Within r2SCAN+rVV10, Al2O2(C4O4) (C2/m) is found to have a density of 2.51 g/cm³, a signed distance to the hull of all other phases (positive above) of 380 meV/atom and an energy of cohesion of 6.16 eV atom⁻¹.